HSE run on KTmBr4 (C2/c) (remark: 4f levels left out) finished: calculated least direct gap = 5.42 eV
r²SCAN run on rhombohedral Ho3ScO6 (R-3, rhombohedral) finished: formation energy = -3.9 eV per atom